First-principles data

MgCd2ZnTe2S2 [#1]; GGA-PBEsol; average distance from S to its 4 nearest neighbors 2.473 Å
SnGeO4 [P-421m], (100) surface, 4.7 Å film; PBE0@PBE; calculated direct band gap 4.631 eV
GeSn2N4 [Pm]; GGA-PBEsol (remark: doubtful); hole conductivity effective mass (directional harmonic mean) 1.903 m_e
PdNi [Pmmn], (100) surface, 5.4 Å film; GGA-PBE; magnetization M 0.6 μ_B/atom
InGa3Se3S [#156], neutral Ga vacancy (V_Ga) (next to 1 Ga and 3 Se), 32-atom simulation cell, with respect to the elemental phases; MACE-MPA-0+D3(BJ) (machine-learned potential); defect formation enthalpy ΔH_f 2.5 eV
Ge2N2O(010) slab [#36], d_slab = 8.8 Å; DFT-LDA (remark: doubtful: it includes the strain energy of another functional's geometry); surface energy γ 1.7 J m-2
MnFePtCo [P4mm]; GGA-PBEsol; atomic volume 13 A^3/atom
H4NBr phase IV(110) slab, d_slab = 11.2 Å; TPSS (remark: doubtful: it includes the strain energy of another functional's geometry); surface energy γ 0.1 J m-2
TaNb2C3(010) slab [#71], d_slab = 4.5 Å; r²SCAN; work function φ 3.2 eV
W4SSe7 [#156], neutral native S interstitial (S_i), 36-atom simulation cell, with respect to the elemental phases; SevenNet-0 (machine-learned potential) (remark: doubtful: it includes the strain energy of another functional's geometry); defect formation enthalpy ΔH_f 2.0 eV
In2TeSe [#186]; HSE06@PBE; calculated direct band gap 0.675 eV
Sb2Te3 [R-3m], sheet, 2 layers; PBE+D3(BJ); ionization potential (IP) 4.6 eV
Li2CuO2 [#71], neutral native Li interstitial (Li_i), 25-atom simulation cell, with respect to the elemental phases; MACE-MPA-0+D3(BJ) (machine-learned potential); defect formation enthalpy ΔH_f -0.7 eV
SnSiO4(110) slab [#141], d_slab = 11.6 Å; r²SCAN; ionization potential (IP) 8.3 eV
MgCaO2(10-10) slab [#166], d_slab = 3.7 Å; MACE-MPA-0+D3(BJ) (machine-learned potential); surface energy γ 1.7 J m-2
GeCrTe3 [#148], sheet, 2-layer slab; PBE+D3(BJ); ionization potential (IP) 4.9 eV